r²SCAN+rVV10 predicts that Sr3NdO4 (space group P2/c) has a formation energy of -3.01 eV/atom.
r2SCAN gives ordered CoGa₀.₅Al₀.₅ (space group Fm-3m) a bulk modulus of 178 GPa.
PBEsol predicts that Zr₃Be₂Ge₂ (space group Immm) has a resistivity at 300 K of a square wire 8 nm wide of 24.5 μΩ cm.
r2SCAN predicts that WFeGe (space group F-43m) has a volume of 14.6 Å³/atom.